ωB97M-V//ωB97X-D3(BJ) predicts that gaseous TaCl(NH2)⁻ (anion of: amidochlorotantalum) (remark: a ground state's spin is unsure) has a GS spin multiplicity of 3.
ωB97M(2)//PBE0-D3(BJ) gives the gas-phase reaction TaCl(OiPr)4 → TaCl(OiPr)3 + OiPr (remark: not checked against measurements) a BDE at 298 K of 451.2 kJ mol⁻¹.
rev-vdW-DF2 gives I-adatom-covered ε-TaN(10-11) (N-terminated) (1.12 nm² cell) (remark: not checked against measurements) an adlayer formation energy per adsorbate at 6.3/nm², with gas-phase I2 as the reference state of -2.01 eV.
HSE predicts that an iron interstitial (Fe_i) in m-HfO2 (charge +2, spin 2, about Ci symmetry, nucleus: O with 1 Fe at 1.94 Å and 3 Hf at 2.16 to 2.21 Å, 1.94 Å from the atom with the most spin, mean of 2 alike) has a smallest-magnitude principal value of the ¹⁷O hyperfine tensor of -8.84 MHz, an oxygen-17 hyperfine interaction tensor eigenvalue with the middle absolute value of -10.0 MHz, a ¹⁷O HFC principal value Aii (greatest in magnitude) of -14.2 MHz and a core contribution to the ¹⁷O Fermi contact term of 2.98 MHz.
B2GP-PLYP-D3(BJ)//ωB97X-D3(BJ) gives gaseous Ga(MeCp)Me2 (name: dimethyl(methylcyclopentadienyl)gallium) (remark: not checked against measurements) a vertical ionization potential of 8.09 eV, an adiabatic ionization energy (AIE) of 7.45 eV, an electron affinity (adiabatic) of 0.11 eV and an anion VDE of 1.12 eV.
GGA-PBEsol gives w-Al0.75Sc0.25N with 12.5% O on the anion sublattice and 4.17% compensating vacancies on the cation sublattice (stress-free, one quasi-random Al34Sc12N42O6 cell, single domain) (remark: the same calculation in r2SCAN+rVV10 missed its lab check) a piezoelectric strain coefficient d33 of 16.1 pm/V, a piezoelectric strain coefficient d31 of -5.8 pm/V, a piezoelectric strain coefficient d15 of -2.7 pm/V and a d33,f (clamped film, along c) of 9.88 pm/V.
r2SCAN+rVV10 gives the reaction MoCl5 → MoCl4* + Cl* at a full inhibitor layer of (dimethylamino)trimethylsilane (bound by SiMe3(NMe2) → SiC4H12N* + CH3*; 0.9 per nm²) on bare a-Al2O3 (1.11 nm² cell) (remark: not checked against measurements; an unconfirmed saddle; one patch of a glass that a learned potential made) a transition-state energy referenced to the reactants at infinite separation of -0.98 eV and an energy barrier with respect to the adsorbed state of 0.41 eV.
PBE0-D3(BJ) predicts that gaseous GeCl2(OiPr)2 has a permanent electric dipole moment of 2.46 D, a HOMO eigenvalue of -8.43 eV, a theoretical HOMO-LUMO energy gap of 7.32 eV, an E_ZPE of 525.4 kJ mol⁻¹, an entropy at 298 K and standard pressure of 527 J/(mol K) and a strongest infrared absorption peak, harmonic wavenumber of 1003 cm^-1.
r2SCAN+rVV10 predicts that polar orthorhombic (Pca21) ZrO2 with Ti on 25% of the cation sites (stress-free, one quasi-random Zr24Ti8O64 cell) has an effective coordination number of titanium of 5.3, an average bond length of Ti of 1.964 Å, an effective coordination number of zirconium of 6.3, an average bond length of Zr of 2.123 Å, an effective coordination number of oxygen of 3.0 and an average bond length of O of 2.076 Å.
ωB97M-V//ωB97X-D3(BJ) gives electron-impact ion-pair formation from gas-phase IrCl2Br2 giving IrClBr2⁺ and Cl⁻ (remark: not checked against measurements; a ground state's spin is unsure) a thermochemical threshold Eth(0 K) of 8.02 eV.
r2SCAN+rVV10 on rescaled rev-vdW-DF2 geometries predicts that substitutional F at the Al site 4.9 Å below the Al/Sc-terminated Al3Sc(111) surface (F relaxes off the site) (remark: the same calculation in rev-vdW-DF2 missed its lab check on pure metals) has a ΔE for host + HF(g) → host with F replacing one Al + ½ H2(g) + Al(s) of 0.93 eV.
PBE0-D3(BJ)//ωB97X-D3(BJ) predicts that the gas-phase dissociative electron attachment e⁻ + SnCl3(dmae) → SnCl2(dmae) + Cl⁻ (dmae: 2-dimethylaminoethoxo) (remark: not checked against measurements) has a thermochemical threshold Eth(0 K) of 0.01 eV.
LDA gives wurtzite-type AlN with zinc substituted on 16.7% and titanium on 16.7% of the cation sites ((0001) film at +3% biaxial strain, one quasi-random Al32Zn8Ti8N48 cell, single domain) (remark: the same calculation in r2SCAN+rVV10 missed its lab check) a substrate-clamped piezoelectric constant d33,f in the out-of-plane direction of 16.00 pm/V.
r²SCAN predicts that ZrO2 in the polar orthorhombic Pca2_1 phase (clamped to the polar phase's (111) plane at +2% biaxial strain, in its own lowest orientation) (remark: not checked against measurements) has a relative energy with respect to the ferroelectric Pca2_1 film of 0.0 meV per formula unit.
RPBE//rev-vdW-DF2 gives CCCC* dissociation to 2 C2* on the Al termination of RuAl(100) a forward activation barrier from the adsorbed reactant of 0.74 eV.
r2SCAN-D4//ωB97X-D3(BJ) predicts that gaseous RuCl(CO)4 (name: tetracarbonylchlororuthenium) (remark: not checked against measurements) has a vertical ionization potential of 8.00 eV, an adiabatic ionization energy (AIE) of 7.75 eV, an EA (vertical) of 2.22 eV, an electron affinity (adiabatic) of 2.89 eV and an anion VDE of 3.76 eV.
B3LYP-D4/C-PCM with no outer waters gives HfCl2(H2O)5²⁺ (aq) (distorted pentagonal bipyramidal, singlet) a d_min(Hf–Cl) of 2.417 Å, a longest bonded Hf–Cl distance of 2.476 Å, a shortest Hf–O(water) distance of 2.200 Å and a longest Hf–OH2 bond length of 2.272 Å.
ωB97M-V//ωB97X-D3(BJ) gives formation of the Br⁺ fragment ion from gaseous BF2Br⁺ by neutral loss of BF2 (remark: not checked against measurements) a 0 K dissociation energy of 4.78 eV.
RPBE//r2SCAN+rVV10 predicts that the etch step (*Si)2(*SiI)SiI + I2(g) → (*Si)2SiI2 + *SiI2 (I2 breaking the Si-Si dimer bond) on Si(100) 2×1 with both atoms of every dimer bearing one I (1.18 nm² cell) (remark: r2SCAN+rVV10 missed its lab check on barriers; a lower path may exist; includes the strain of a crowded layer) has a reaction barrier with respect to the adsorbed reactant of 3.96 eV and an energy of the TS referenced to the separated reactants of 3.95 eV.
scalar-relativistic LDA gives a free pair of neutral vanadium and rhodium atoms (lowest electronic state found, spin-unrestricted) (remark: unlike r2SCAN's) a number of spin-up minus spin-down electrons with the atoms 0.6 Å apart of 2.
ωB97M-V//ωB97X-D3(BJ) gives the MoCl2(CO)2⁻ + CO dissociation channel of gas-phase MoCl2(CO)3⁻ (remark: not checked against measurements) a 0 K dissociation energy of 1.18 eV.
LAK on r2SCAN geometries gives a Zn atom (neighbours O at 1.85, 1.89 and 1.92 Å; nearest metal Zn at 2.77 Å; 2.44 Å from the defect) at an O vacancy (charge +2; the missing O was bonded to 1 In and 3 Zn; nearest metals Zn at 2.4 Å, Zn at 2.4 Å, Zn at 2.4 Å, In at 2.6 Å and Zn at 3.1 Å) in a-InGaZnO (In:Ga:Zn = 1:1:4) (remark: such values missed their lab check; a learned potential made the glass; includes a lasting rearrangement of the glass) a ⁶⁷Zn quadrupole coupling constant (C_Q) of 55.7 MHz and an asymmetry parameter of the nuclear quadrupole interaction of 0.35.
ωB97M-V//ωB97X-D3(BJ) gives gaseous tBu-amd (name: the neutral radical of the N,N'-di-tert-butylacetamidinato ligand) (remark: not checked against measurements) a vertical ionization potential of 8.63 eV, an adiabatic ionization energy (AIE) including structural rearrangement of the cation of 5.15 eV, an EA (vertical) of 1.81 eV and an anion VDE of 2.09 eV.
r²SCAN predicts that one N atom replacing one O atom in amorphous In-Zn oxide (In:Zn atomic ratio 1:2) (Fermi level at the conduction band minimum, against ½N2 and ½O2) (remark: a learned potential made the glass; not checked against measurements, and a related check on crystals missed; a single hole may be bound too weakly) has a standard deviation of the site-dependent formation energy for the charge state q = 0 of 0.19 eV.
r2SCAN+rVV10//rev-vdW-DF2 predicts that CH3NH2 adsorbed on N/Ti-terminated TiN(100) (remark: the same calculation in rev-vdW-DF2 missed its lab check on binding energies) has a Gibbs free energy change on adsorption (harmonic) at 200 °C and 10 Pa of 0.14 eV, a Gibbs free energy change on adsorption (harmonic) at 300 °C and 10 Pa of 0.38 eV and a Gibbs free energy change on adsorption (harmonic) at 400 °C and 10 Pa of 0.63 eV.
r2SCAN-D4/SMD//B3LYP-D4 predicts that the aqueous oxidation of the Si-Ge bond of SiH2(OH)-Ge(SiH3)3 (a cluster model of SiGe) by HO2⁻ (3 further explicit waters, etchant at 1 mol/L, multistep oxidation) (remark: this method missed its lab check; ωB97M-V's barriers for Ge and SiGe are far above those from measured etch rates) has a Gibbs energy of activation at 25 °C taken as the largest increase from the reactants or any preceding minimum of 37.5 kJ mol⁻¹ and a decadic logarithm of the Eyring–Polanyi rate per bond in s⁻¹ at 25 °C with etchant at 1 mol dm⁻³ of 6.2.
RPBE//rev-vdW-DF2 predicts that adsorbed MoO2Cl2 + adsorbed Si → adsorbed MoO2Cl + adsorbed SiCl on Si-terminated Mo3Si(110) (remark: this method puts whole depositions too far uphill) has a reaction energy with each species adsorbed separately of -0.71 eV.
PBEsol on rescaled r2SCAN geometries predicts that an unsupported 0.75-nm-thick nanosheet with (101) faces, made of tetragonal Mo2N [I41/amd] (12 atomic layers, both faces Mo-terminated and cut 0.94 Å above the next Mo/N layer, 300 K, current along [010]) (remark: not checked against measurements) has a ballistic conductance per unit width of 5.02 G₀/nm, a specific ballistic conductance Gb/A of 0.522 ×10¹⁵ S/m², a ballistic conductance per unit area relative to bulk of 0.547 and a conductivity ratio σ/σ_bulk assuming equal, constant relaxation times of 0.387.
LDA gives Ca-doped polar orthorhombic Hf0.5Zr0.5O2 (Pca2₁) with Ca on 6.25% of cation sites and charge-compensating vacancies on 3.12% of O sites ((111) film at -2% biaxial strain, one quasi-random Hf15Zr15Ca2O62 cell) (remark: not checked against measurements) an a of 5.156 Å, a b-axis length of 4.970 Å and a c-axis length of 5.031 Å.
HSE06-D3(BJ)//r2SCAN+rVV10 gives the reaction [C2H3O2]* + Hf(OiPr)4 → OiPr* + [C2H3O2]Hf(OiPr)3 (Hf(OiPr)4 = tetraisopropoxohafnium) at a full inhibitor layer of acetic acid (bound by AcOH + OH* → C2H3O2* + H2O; 3.4 per nm²), less one molecule per cell, on non-crystalline SiO2 with 4.1 surface OH groups per square nanometer (1.45 nm² cell) (remark: not checked against measurements; an unconfirmed saddle; one patch of a glass that a learned potential made; the slab has a lower form) a transition-state energy referenced to the reactants at infinite separation of -0.80 eV and an energy barrier with respect to the adsorbed state of 0.78 eV.
PBEsol ΔSCF on r2SCAN+rVV10 geometries predicts that an O atom (in C4H10AlO; bonded to C and Al, and to Ru of the surface) of reacted AlMe2(OiPr) (split into C4H10AlO (on Ru) and CH3 (on Ru)) on clean Ru(0001) (coverage 0.99 per nm²) (remark: not checked against measurements; other products may be lower) has a core-level O 1s binding-energy shift (relative to O bonded to C and Al in gaseous AlMe2(OiPr), after adding the adsorbate-free surface's work function) of -0.48 eV.
scalar-relativistic PBE0 predicts that a free pair of neutral aluminum and iodine atoms (lowest electronic state found, relative to the separate atoms) (remark: not checked against measurements) has a V(r = 1.2 Å) of 57.32 eV, a V(r = 1.3 Å) of 39.67 eV, a V(r = 1.4 Å) of 26.97 eV, a V(r = 1.5 Å) of 17.70 eV, a V(r = 1.6 Å) of 10.95 eV and a V(r = 1.8 Å) of 2.684 eV.